Computed values

HISS predicts that oxygen vacancy near the interface of (0001)-oriented GaN with HfO2 (4.7 Å into the amorphous HfO2 from interface 2, the N face, (000-1), of GaN against HfO2, at a site bonded to 3 Hf) (remark: one site in one model; a metastable level in HSE06; the same calculation in HSE06 missed its lab check) has a defect transition level (+1/0) above E_V of GaN of 3.69 eV.
RPBE gives cubic CuZn [Pm-3m] a lattice parameter a of 3.002 Å. When CuZn (Pm-3m) is measured, a = 2.94 Å (β-brass, CsCl type, 298 K).
DFT (r2SCAN) gives aluminum-site gallium in cubic ScAl [Pm-3m] a q_Bader(Ga) of -1.52 e, a Ga magnetic moment of 0 μB, a relaxation volume ΔV_rel of -1.0 Å3, a d_min(Ga-Sc) of 2.89 Å and a d_min(Ga-Al) of 3.40 Å.
hybrid DFT (HSE06) gives silicon-site molybdenum in zincblende SiC (3C polytype, charge +1, spin 1/2, about D2d symmetry, nucleus: Si with 4 C at 1.88 to 1.89 Å, 4.36 Å from the atom with the most spin, mean of 4 alike) (remark: the isotropic part lacks core polarization) a weakest principal silicon-29 hyperfine coupling of -0.90 MHz, a ²⁹Si principal hyperfine coupling constant (intermediate in magnitude) of -0.92 MHz and a ²⁹Si principal hyperfine coupling constant of largest magnitude of -1.53 MHz.
PBEsol ΔSCF on r2SCAN+rVV10 geometries gives a C atom (in C9H21O3Ti; bonded to H, O and 2 C; one of 3 alike) of the adsorbed product of the step O-H* + Ti(OiPr)4 → O-Ti(OiPr)3* + iPrOH on hydroxylated m-HfO2(-111) with terminal and bridging OH coverages of 2.3 and 2.3 nm⁻² (coverage 0.76 per nm²) (remark: not checked against measurements; the product may have lower forms) a core-level C 1s binding-energy shift (relative to C bonded to H, O and 2 C in gaseous Ti(OiPr)4) of -0.32 eV.
HSE06 on r2SCAN geometries gives a Ga atom (bonded to 4 O; 2.88 Å from the defect) at an O vacancy (charge 0; the missing O was bonded to 2 Ga and 1 Zn; nearest metals Ga at 1.5 Å, Ga at 1.5 Å, Zn at 2.0 Å, Ga at 2.9 Å and Zn at 3.5 Å) in amorphous In-Ga-Zn oxide (In:Ga:Zn = 1:3:2) (remark: such values missed their lab check; a learned potential made the glass) a ⁷¹Ga C_Q of 24.4 MHz.
DFT (PBEsol) predicts that the band of the C-H stretch of CH2 bonded to C and N (the higher in wavenumber of 2 such; 7 modes per cell) at the reacting site after the step O-H* + Hf(NEt2)4 → O-Hf(NEt2)3* + HNEt2 on hydroxylated (101) face of α-cristobalite SiO2 with 4.9 OH nm⁻² present as single silanols (1.6 nm² cell) (remark: not checked against measurements; the product may have lower forms; rough, from few k-points) has an IR band intensity per simulation cell (sum over both field directions parallel to the surface) of 250 km/mol.
DFT (r2SCAN) gives cleavage on the (110) plane of Pb [Fm-3m] (cut between atomic planes 1.77 Å apart) a normal traction T_n at rigid opening δ = 1.4 Å of 3.46 GPa, a normal traction T_n at rigid opening δ = 1.9 Å of 2.47 GPa, a normal traction T_n at rigid opening δ = 2.6 Å of 1.34 GPa and a normal traction T_n at rigid opening δ = 3.6 Å of 0.46 GPa.
DFT (r2SCAN) gives W_Zn near the a-Al2O3/a-InGaZn4O7 interface (0.0 Å into the amorphous Al2O3 from interface 1) (remark: one site in one model; one charge is only metastable; a lower electronic state wasn't relaxed; the same calculation in HSE06 missed its lab check) a (+1/0) charge transition level above the a-InGaZn4O7 VBM of 2.65 eV.
PBEsol (partly with r2SCAN force constants) + T-matrix and Boltzmann transport gives the zinc interstitial in zincblende AlP (charge +2, no free-carrier scattering, 1e20 defects/cm³) (remark: the same calculation in r2SCAN missed its lab check on dopants that give free carriers; the defect's scattering is probably a little low) a κ_L at 200 K of 54.6 W/(m K), a κ_L at 400 K of 30.1 W/(m K) and a κ_L at 600 K of 21.4 W/(m K).
G0W0 from r2SCAN + r2SCAN relaxation energies gives the ruthenium interstitial in monoclinic WO3 [P2_1/c] (remark: a lower state may be missing; less sure for a partly filled d or f shell; a charge may not be stable; the host's gap is unsure; not converged with the cell's size; not checked against measurements) a charge-state transition level (2+/3+) referenced to the VBM of 2.40 eV.
DD-r2SCAN gives antisite arsenic on the gallium sublattice in CuAu-type InGaAs2 (net spin 0 μB at charge +2 and 1 μB at charge +1) a ΔQ in the one-dimensional configuration coordinate diagram (+2/+1) of 2.15 amu^½ Å and a ΔR_max between charge states +2 and +1 of 0.10 Å.
RPBE//rev-vdW-DF2 gives OOH on Ru(0001) with 5.9 preadsorbed Cl atoms per nm² (1.02 nm² cell) (remark: the same calculation in rev-vdW-DF2 missed its lab check on clean surfaces; an adsorbed state may be short-lived; a bond is so stretched that an adsorbate may be little more than its pieces; includes a transfer of charge that depends on the cell, and is probably overstated) an adsorption energy penalty vs. the clean surface (positive = weaker binding) of 0.61 eV.
DFT (r2SCAN) gives a free-standing 1.09 nm thick (112) film of NbP [I41md] (10 atomic layers, unlike faces with the top one Nb-terminated, with 3.4 Cl atoms/nm² adsorbed in an ordered layer on the top face, 300 K, current along [11-1]) (remark: not checked against measurements; magnetic here, unlike the bulk, perhaps spuriously; functionals differ widely on its moments) a ballistic conductance divided by width (G_b/W) of 2.21 G₀/nm, a ballistic conductance per unit area of 0.156 ×10¹⁵ S/m², an area-normalized ballistic conductance relative to bulk of 4.42, a conductivity normalised by its bulk value at the same constant τ of 2.63, a majority-spin ballistic conductance fraction G_maj/(G_maj + G_min) of 59 % and a ballistic conductance ratio G/G_clean (same crystallographic direction) of 0.739.
ωB97M-V/C-PCM//B3LYP-D4 predicts that the aqueous-phase reaction of OH⁻ with Si(OH)3-SiH2F (Si cluster model) that breaks the Si-Si bond (3 further explicit waters, etchant at 1 mol/L, associative path) (remark: this method missed its lab check) has an effective activation Gibbs energy at 25 °C (maximum rise above the lowest preceding minimum, reactants included) of 46.9 kJ/mol and a log10 of the per-bond transition state theory rate in s⁻¹ at 25 °C in 1 M etchant of 4.6.
DD-PBE0 on HSE06 geometries gives a substitutional gold dopant in cubic diamond (C) (charge +1, spin 1, about C3v symmetry, nucleus: C with 4 C at 1.52 to 1.55 Å, 3.94 Å from the atom with the most spin, mean of 6 alike) an isotropic ¹³C hyperfine coupling constant of 16.2 MHz, a ¹³C anisotropic hyperfine parameter b (A∥ = a + 2b) of 2.24 MHz and a ∫(ρ↑ − ρ↓) dV over the atom's Voronoi cell of 0.034 electrons.
ωB97M-V/SMD//B3LYP-D4 gives the intermediate in the aqueous cleavage of the Si-N bond of Si(OH)3-NHSi(CH3)3 (a cluster model of SiCN) by HF with H3O⁺ (3 further explicit waters, etchant at 1 mol/L, its parts already together, associative path; at this point: adduct) a Si-N Wiberg bond order (bond to the leaving group) of 0.44, an IAO charge on the central Si atom of 1.90 e, an intrinsic atomic orbital (IAO) charge of the departing nitrogen of -0.92 e and a Si–F Wiberg index for the newly created bond of 0.51.
DFT (r2SCAN) predicts that a Ga atom (bonded to 5 O; 3.65 Å from the defect) at an O vacancy holding one H (charge +1; as H on metal; the missing O was bonded to 3 Ga; nearest metals Ga at 1.7 Å, Ga at 1.9 Å, Ga at 2.8 Å, Ga at 2.9 Å and Ga at 3.2 Å) in amorphous Ga2O3 (remark: such values missed their lab check; a learned potential made the glass) has a ⁷¹Ga C_Q of -13.8 MHz and an electric-field-gradient (EFG) asymmetry η of 0.61.
DFT (r2SCAN) gives an O atom (bonded to 2 In, 1 Ga and 1 Zn; 3.39 Å from the defect) at interstitial H (charge +1; as a hydroxyl; nearest metals Ga at 2.4 Å, In at 2.5 Å, In at 2.8 Å, In at 2.9 Å and In at 3.0 Å) in amorphous In-Ga-Zn-O (In:Ga:Zn = 3:2:1) (remark: such values missed their lab check; a learned potential made the glass) an oxygen-17 quadrupolar coupling C_Q of -2.49 MHz and an electric-field-gradient (EFG) asymmetry η of 0.69.
LAK on r2SCAN geometries predicts that a Ga atom (bonded to 4 O; to 5 O without the defect; 2.11 Å from the defect) at an O vacancy (charge +2; the missing O was bonded to 1 Ga and 3 Zn; nearest metals Ga at 2.1 Å, Zn at 2.4 Å, Zn at 2.4 Å, Zn at 2.6 Å and Zn at 3.3 Å) in a-Ga-Zn-O (cation ratio Ga:Zn = 1:2) (remark: such values missed their lab check; a learned potential made the glass; includes a lasting rearrangement of the glass) has a ⁷¹Ga C_Q of 22.8 MHz.
r2SCAN+rVV10//rev-vdW-DF2 gives the surface reaction Si2H6(ads) → 2 SiH3(ads) on Ni/Si-terminated NiSi(111) with 8.6 CO per nm² coadsorbed (1.16 nm² cell) (remark: not checked against measurements; the surface itself rearranges; the layer rearranges into a higher form than its reference, and a lower one may exist) a surface reaction energy ΔE, each adsorbate in its own cell of -0.53 eV.
RPBE on rescaled r2SCAN geometries predicts that a freestanding (01-12) thin film (t = 1.48 nm) of trigonal Pt2Al3 [P-3m1] (21 atomic layers) (remark: not checked against measurements) has an excess energy with respect to bulk at 0 K of 0.188 eV atom⁻¹ and an excess energy per unit nominal surface area at 0 K of 1.36 J/m^2.
harmonic transition-state theory on optB88-vdW//rev-vdW-DF2 predicts that CH3OH* → CH2OH* + H* on acac-precovered Ir(111) (3.1 acac/nm²) (1.61 nm² cell, acac: acetylacetonate) (remark: the same calculation in rev-vdW-DF2 missed its lab check on clean surfaces' barriers; the layer has a lower arrangement that the search missed; the search may have missed a lower arrangement of the layer) has a log10 of the forward rate constant in s⁻¹ at 200 °C of -2.9, a log10 of the forward rate constant in s⁻¹ at 300 °C of -0.6, a log10 of the forward rate constant in s⁻¹ at 400 °C of 1.0 and a log₁₀ of the reaction probability per gas-surface collision at 300 °C, without blocking by the layer of -12.2.
RPBE on r2SCAN geometries gives the manganese interstitial in hexagonal MoC [P-6m2] (remark: not checked against measurements) a dissolution energy of Mn, referenced to bulk Mn of 5.73 eV.